First-principles data

At the r2SCAN molecular dynamics level, the recoil ejection of Br from the surface of Br/Cu(111) at a coverage of 9.1 atoms/nm² (outermost Br atom with 1 Br-Cu bond to the surface, 2.922 eV recoil along the outward surface normal, 0.66 nm² cell, 0 K, single trajectory) shows a PE gain (t = 22.33 fs) of 0.56 eV, a PE gain (t = 42.46 fs) of 1.08 eV, a PE gain (t = 71.3 fs) of 1.56 eV, a PE gain (t = 106.13 fs) of 1.88 eV and a PE gain (t = 147.98 fs) of 2.10 eV. At the r2SCAN molecular dynamics level, one impact of a neutral 25 eV Ar atom on W(110) without adsorbates (arriving at 90° to the surface plane, directed at a point 0.1 Å from the center of the broadest gap among the uppermost atoms, line of approach 1.57 and 1.73 Å from two top tungsten atoms, target at 0 K, depths beneath the host's outermost atom, negative toward the vacuum) (remark: one trajectory, not a mean) shows a PE gain (t = 423.4 fs) of 6.75 eV. According to r2SCAN molecular dynamics, one impact of a neutral 6.8 eV Xe atom on Pt(111) without adsorbates (45° off normal, 0 K slab, initial line of flight 1.61 and 1.20 Å from two Pt atoms of the top layer, depth z positive into the slab from the outermost host atom) (remark: one trajectory, not a mean) has a PE gain (t = 1.3 fs) of -0.06 eV, a PE gain (t = 24 fs) of -0.11 eV, a PE gain (t = 44.4 fs) of -0.12 eV, a PE gain (t = 64.8 fs) of -0.03 eV, a PE gain (t = 85.6 fs) of 0.63 eV and a PE gain (t = 103.6 fs) of 1.67 eV. According to r2SCAN molecular dynamics, one impact of a neutral 35 eV Ar atom on HfO2(-111) (monoclinic, clean surface) (incident along the normal, aimed at a point 0.1 Å from the highest atom, which is O, on a line that passes 0.10 Å from O at the top and 1.82 Å from Hf 0.9 Å below the top, slab at 0 K, depths below the host's highest atom, negative above it) (remark: one trajectory, not a mean) has a PE gain (t = 57.4 fs) of 13.75 eV, a PE gain (t = 98 fs) of 22.32 eV, a PE gain (t = 137.3 fs) of 19.10 eV, a PE gain (t = 171 fs) of 18.01 eV, a PE gain (t = 205.6 fs) of 15.90 eV and a PE gain (t = 247.2 fs) of 12.59 eV. At the r2SCAN molecular dynamics level, the recoil ejection of SiF from the surface of Si(111):F (1 F on each outermost Si) (single trajectory, recoil energy 7.628 eV, whole SiF group kicked along the outward surface normal, 3 Si–Si bonds to the surface, group's Si atom 1.61 Å below the topmost atom, 1.15 nm² cell, 0 K) shows a PE gain (t = 114.57 fs) of 6.30 eV. At the r2SCAN molecular dynamics level, one impact of a neutral 25 eV Ar atom on amorphous SiO2 (1.4 free OH nm⁻²) (incident along the normal, on a line that passes 1.52 Å from O 3.6 Å below the top and 1.12 Å from O 6.3 Å below the top, slab at 0 K, depths below the host's highest atom, negative above it) (remark: the total energy wasn't well conserved; one trajectory, not a mean; a learned potential made the glass) shows a PE gain (t = 37.5 fs) of 4.30 eV, a PE gain (t = 44.3 fs) of 3.00 eV, a PE gain (t = 67.5 fs) of 15.09 eV, a PE gain (t = 129 fs) of 9.51 eV, a PE gain (t = 250.5 fs) of 6.06 eV and a PE gain (t = 372 fs) of 4.20 eV. According to r2SCAN molecular dynamics, the recoil ejection of Al from the surface of uncovered RuAl(110) substrate (kick along the outward normal to the Al atom, which has 6 Al-Ru and 4 Al-Al bonds to the surface and lies 0.01 Å below the highest atom, 1.00 nm² cell at 0 K, one trajectory after a recoil of 7.821 eV) has a PE gain (t = 67.28 fs) of 5.95 eV, a PE gain (t = 80.96 fs) of 6.32 eV and a PE gain (t = 100.01 fs) of 6.67 eV. According to r2SCAN molecular dynamics, the recoil ejection of SiF from the surface of rearranged amorphous Si3N4 with F and NH (16.52 eV of recoil energy imparted along the outward normal to the entire SiF moiety, attached via 3 Si–N bonds with its Si lying 1.49 Å beneath the topmost atom, 1.16 nm² simulation cell, 0 K, single run) (remark: a learned potential made the glass) has a PE gain (t = 6.61 fs) of 2.29 eV, a PE gain (t = 13.58 fs) of 6.07 eV, a PE gain (t = 22.93 fs) of 9.49 eV, a PE gain (t = 33.41 fs) of 10.89 eV, a PE gain (t = 46.91 fs) of 11.20 eV and a PE gain (t = 63.41 fs) of 11.71 eV. According to r2SCAN molecular dynamics, the recoil ejection of H from the surface of H/Si0.5Ge0.5(100)-(2×1) (1 H per dimer atom) + HF (0.8 nm⁻²) (outermost H atom with 1 H-Ge bond to the surface, 3.333 eV recoil along the outward surface normal, 1.22 nm² cell, 0 K, single trajectory) has a PE gain (t = 2.26 fs) of 1.04 eV, a PE gain (t = 5.26 fs) of 2.29 eV, a PE gain (t = 9.73 fs) of 2.82 eV and a PE gain (t = 16.03 fs) of 3.04 eV. At the r2SCAN molecular dynamics level, one impact of a neutral 14 eV Ar atom on (0001) face of graphite (45° off normal, 0 K slab, initial line of flight 1.47 and 0.92 Å from two C atoms of the top layer, depth z positive into the slab from the outermost host atom) (remark: one trajectory, not a mean) shows a PE gain (t = 1.3 fs) of -0.03 eV, a PE gain (t = 9.2 fs) of 0.05 eV, a PE gain (t = 17.2 fs) of 0.52 eV, a PE gain (t = 25.4 fs) of 2.28 eV, a PE gain (t = 34.8 fs) of 4.72 eV and a PE gain (t = 46.1 fs) of 4.64 eV. According to r2SCAN molecular dynamics, the recoil ejection of Se from the surface of monolayer of WSe2 (kick along the outward normal to the Se atom, which has 3 Se-W bonds to the surface and is outermost, 1.51 nm² cell at 0 K, one trajectory after a recoil of 6.259 eV) has a PE gain (t = 14.93 fs) of 1.43 eV, a PE gain (t = 32.44 fs) of 3.37 eV, a PE gain (t = 52.03 fs) of 4.66 eV, a PE gain (t = 86.06 fs) of 5.35 eV, a PE gain (t = 128.06 fs) of 5.59 eV and a PE gain (t = 176.06 fs) of 5.63 eV. At the r2SCAN molecular dynamics level, one impact of a neutral 25 eV H atom on Mo(110) without adsorbates (incident perpendicular to a 0 K slab, targeted 0.1 Å from the uppermost Mo atom, undeflected path passing 0.10 Å from a top Mo atom and 1.47 Å from one 2.1 Å below the top, depths positive below and negative above the uppermost host atom) (remark: one trajectory, not a mean; leaves out the loss to the electrons, which may be larger) shows a PE gain (t = 5.2 fs) of -2.28 eV, a PE gain (t = 6.1 fs) of -1.25 eV and a PE gain (t = 46.4 fs) of 0.70 eV. At the r2SCAN molecular dynamics level, the recoil ejection of F from the surface of fluorinated α-Al2O3(0001), with 5.1 terminal F and 5.1 bridging F per nm² (outermost F atom with 1 F-Al bond to the surface, 8.106 eV recoil along the outward surface normal, 1.37 nm² cell, 0 K, single trajectory) shows a PE gain (t = 6.21 fs) of 1.92 eV, a PE gain (t = 13.74 fs) of 4.01 eV, a PE gain (t = 21.71 fs) of 5.36 eV, a PE gain (t = 34.32 fs) of 6.55 eV, a PE gain (t = 50.98 fs) of 7.08 eV and a PE gain (t = 68.98 fs) of 7.17 eV.